Calculated properties

PdSO3 (space group P21/m), (001) surface / DFT-r2SCAN (remark: on (001), next to O) / r2SCAN dissociative adsorption energy of H2 (adjacent fragments): -1.77 eV
(100) orthorhombic CuGeAsS surface (space group Pmn21) / DFT-r2SCAN (remark: on (100), next to As and Ge) / r2SCAN dissociative adsorption energy of H2 (adjacent fragments): -0.66 eV
(103) tetragonal YNi2Si2 surface (space group I4/mmm) / DFT-r2SCAN (remark: on (103), next to Ni, Si and Y) / r2SCAN dissociative adsorption energy of H2 (adjacent fragments): -0.17 eV
(001) orthorhombic BaCu3O4 surface (space group Cmmm) / DFT-r2SCAN (remark: on (001), next to Ba, Cu and O) / r2SCAN dissociative adsorption energy of H2 (adjacent fragments): 0.27 eV
(01-12) rhombohedral Li2Mg2Cu surface (space group R-3m) / DFT-r2SCAN (remark: on (01−12), next to Cu) / r2SCAN dissociative adsorption energy of H2 (adjacent fragments): -0.61 eV
Fe6Ga2N (space group P4/mmm), (001) surface / DFT-r2SCAN (remark: on the FeGa side of (001), next to Fe) / r2SCAN dissociative adsorption energy of H2 (adjacent fragments): 0.59 eV
Fe5Ni7 (space group C2/m), (312) surface / DFT-r2SCAN (remark: on (312), next to Fe and Ni) / r2SCAN dissociative adsorption energy of H2 (adjacent fragments): -1.17 eV
YAlSi (space group Cmcm), (130) surface / DFT-r2SCAN (remark: on (130), next to Al, Si and Y) / r2SCAN dissociative adsorption energy of H2 (adjacent fragments): -0.51 eV
(001) Ruddlesden-Popper Sr3Fe2O6 surface (space group I4/mmm) / DFT-r2SCAN (remark: on (001), next to O) / r2SCAN dissociative adsorption energy of H2 (adjacent fragments): -0.24 eV
(301) tetragonal FeNi8 surface (space group I4/mmm) / DFT-r2SCAN (remark: on (301), next to Fe and Ni) / r2SCAN dissociative adsorption energy of H2 (adjacent fragments): -1.12 eV
(0001) hexagonal CaZnSi surface (space group P-6m2) / DFT-r2SCAN (remark: on (0001), next to Ca and Si) / r2SCAN dissociative adsorption energy of H2 (adjacent fragments): -0.79 eV
(111) MnP-type NiSi surface (space group Pnma) / DFT-r2SCAN (remark: on (111), next to Ni and Si) / r2SCAN dissociative adsorption energy of H2 (adjacent fragments): -0.86 eV
(11-2) monoclinic Y5Ge2O12 surface (space group C2/m) / DFT-r2SCAN (remark: on (11−2), next to O) / r2SCAN dissociative adsorption energy of H2 (adjacent fragments): -3.30 eV
(110) CsCl-type LaIn surface (space group Pm-3m) / DFT-r2SCAN (remark: on (110), next to In and La) / r2SCAN dissociative adsorption energy of H2 (adjacent fragments): -0.93 eV
(10-11) trigonal BaMg2Bi2 surface (space group P-3m1) / DFT-r2SCAN (remark: on (10−11), next to Bi and Mg) / r2SCAN dissociative adsorption energy of H2 (adjacent fragments): 1.35 eV
Li2Mn4N3 (space group P21/c), (100) surface / DFT-r2SCAN (remark: on the Mn side of (100), next to Mn) / r2SCAN dissociative adsorption energy of H2 (adjacent fragments): -0.46 eV
SrCu9Si4 (space group I4/mcm), (001) surface / DFT-r2SCAN (remark: on (001), next to Cu and Sr) / r2SCAN dissociative adsorption energy of H2 (adjacent fragments): 0.12 eV
(130) orthorhombic Hf3AlN surface (space group Cmcm) / DFT-r2SCAN (remark: on (130), next to Al and Hf) / r2SCAN dissociative adsorption energy of H2 (adjacent fragments): -1.83 eV
Zr3Al3C5 (space group P63/mmc), (0001) surface / DFT-r2SCAN (remark: on the Al side of (0001), next to Al) / r2SCAN dissociative adsorption energy of H2 (adjacent fragments): -1.24 eV
(11-2) monoclinic Tc3Ni7 surface (space group C2/m) / DFT-r2SCAN (remark: on (11−2), next to Ni and Tc) / r2SCAN dissociative adsorption energy of H2 (adjacent fragments): -1.29 eV
(010) orthorhombic perovskite CaRuO3 surface / DFT-r2SCAN (remark: on the CaO side of (010), next to Ca and O) / r2SCAN dissociative adsorption energy of H2 (adjacent fragments): -0.08 eV
(3-2-12) rhombohedral Zr6AlO surface (space group R-3) / DFT-r2SCAN (remark: on (3−2−12), next to Al and Zr) / r2SCAN dissociative adsorption energy of H2 (adjacent fragments): -1.39 eV
(010) monoclinic Cu2HgSnTeS3 surface (space group Cm) / DFT-r2SCAN (remark: on (010), next to Cu, Hg and S) / r2SCAN dissociative adsorption energy of H2 (adjacent fragments): 0.16 eV
(10-11) AlB2-type MnB2 surface (space group P6/mmm) / DFT-r2SCAN (remark: on (10−11), next to B) / r2SCAN dissociative adsorption energy of H2 (adjacent fragments): -1.08 eV
(10-10) hexagonal Laves phase ZrAl2 surface / DFT-r2SCAN (remark: on (10−10), next to Al and Zr) / r2SCAN dissociative adsorption energy of H2 (adjacent fragments): -0.99 eV
Sc4As3Se (space group Cmmm), (010) surface / DFT-r2SCAN (remark: on the Sc2AsSe side of (010), next to As and Sc) / r2SCAN dissociative adsorption energy of H2 (adjacent fragments): 1.46 eV
(201) orthorhombic Mg2Pd5Bi surface (space group Pbam) / DFT-r2SCAN (remark: on (201), next to Pd) / r2SCAN dissociative adsorption energy of H2 (adjacent fragments): -1.07 eV
Pu2ZnBi4 (space group P-4m2), (001) surface / DFT-r2SCAN (remark: on the Pu side of (001), next to Pu) / r2SCAN dissociative adsorption energy of H2 (adjacent fragments): 0.10 eV
(111) cubic Gd2Mo2O7 surface (space group Fd-3m) / DFT-r2SCAN (remark: on the first side of (111), next to Mo) / r2SCAN dissociative adsorption energy of H2 (adjacent fragments): -0.27 eV
(101) orthorhombic KPtIn3 surface (space group Pnma) / DFT-r2SCAN (remark: on (101), next to K and Pt) / r2SCAN dissociative adsorption energy of H2 (adjacent fragments): -0.04 eV
(10-10) hexagonal CaMg3Ag2 surface (space group P6/mmm) / DFT-r2SCAN (remark: on the CaMg side of (10−10), next to Ca and Mg) / r2SCAN dissociative adsorption energy of H2 (adjacent fragments): -1.08 eV
(110) tetragonal In2SnS surface (space group I-42d) / DFT-r2SCAN (remark: on (110), next to In and Sn) / r2SCAN dissociative adsorption energy of H2 (adjacent fragments): 0.02 eV